Simulation summary

PBEsol predicts that BeMg3Te4 (P-4m2) has a formation energy of -0.66 eV per atom.
PBEsol predicts that monoclinic ZnSnPbSe3 (P21/m, no. 11) has a formation energy of -0.47 eV per atom.
LDA gives Sc2SSe2 (R3m) a formation energy of -1.89 eV per atom.
LDA predicts that tetragonal Sn2AuAgPd4 (P4/nmm, no. 129) (remark: doubtful: it includes the strain energy of another functional's geometry) has a formation energy of -0.38 eV per atom.
MACE-MPA-0 (machine-learned potential) predicts that WMn2Ni (P4/mmm) has a formation energy of -0.03 eV per atom.
MS-B86bl predicts that orthorhombic Al3B5N6As2 (Pmm2, no. 25) (remark: doubtful: it includes the strain energy of another functional's geometry) has a formation energy of -0.17 eV per atom.
PBEsol gives hexagonal Cu6ZrY2 (P6/mmm, no. 191) a formation energy of -0.17 eV per atom.
PBEsol gives tetragonal SnAg3Pd12 (P4/mmm, no. 123) a formation energy of -0.14 eV per atom.